1. chalcopyrite lithium gallium ditelluride [I-42d]: r²SCAN+rVV10 energy of formation -0.72 eV/atom
2. cubic Au₂MnZr [Fm-3m]: PET-OMat, harmonic, on a structure that the potential relaxed and DFT didn't lowest optical phonon at Γ (negative if imaginary) by a learned potential 56 cm⁻¹, highest phonon at Γ without the LO shift by a learned potential 157 cm⁻¹, lowest phonon among the waves that double the cell (negative if imaginary) by a learned potential -44 cm⁻¹, most imaginary phonon (negative, or 0 if there is none) by a learned potential -44 cm⁻¹, top of the phonon spectrum by a learned potential 174 cm⁻¹
3. hexagonal Co₁₂Ce₂P₇ [P-6]: DFT (r2SCAN) largest atomic moment 1.33 μB, magnetisation 0.33 T, size of the spin polarisation at Fermi level 51 %, lead of parallel spins over the best other order 15 meV per magnetic atom
4. orthorhombic Cd₂Hg₂RbAs₃ [Pmmm]: r²SCAN+rVV10 energy of formation -0.18 eV/atom
5. Zr2O3(CO3) [P21/c]: r²SCAN+rVV10 density 4.57 g/cm³, energy above competing phases 141 meV/atom, cohesive energy 6.94 eV/atom
6. (011)-oriented orthorhombic AgSbTeO₆ surface [Imma]: DFT (r2SCAN) ionization energy 5.63 eV
7. MgHf2Ta2C2 [I4/mmm]: DFT (r2SCAN) density 11.66 g/cm³, energy above competing phases 43 meV/atom, states at Fermi level 0.49 per eV per atom
8. monoclinic Rh₃WAs₅ [C2/m]: r²SCAN+rVV10 net moment 0.00 μB/atom
9. monoclinic bismuth zinc titanate [Cm]: r²SCAN+D4 energy of formation -2.01 eV/atom
10. orthorhombic WIn₂O₃ [Cmcm]: DFT (r2SCAN) volume 19.1 Å³/atom
11. xenotime-type scandium orthoarsenate: diffusion Monte Carlo on cohesion (with LDA's fixed nodes, against r²SCAN) correction by diffusion Monte Carlo to the cohesive energy 0.07 eV per atom
12. cubic ZrCa₆O₈ [Fm-3m], NM calculation: DFT (r2SCAN) density 3.51 g/cm³, cohesive energy 6.06 eV/atom
13. YMn2Fe2Al8 [Fmmm]: DFT (r2SCAN) shear modulus 86 GPa, Young's modulus 207 GPa
14. monoclinic Fe₂Mn₃Ge [P2/c]: DFT (r2SCAN) energy of formation -0.01 eV/atom
15. orthorhombic VCr₄CuS₈ [Pmma]: hybrid DFT (HSE06) calculated band gap 0.61 eV
16. rhombohedral CoNiO₃ [R-3]: r²SCAN+U+rVV10 density 6.26 g/cm³, states at Fermi level 0.309 per eV per atom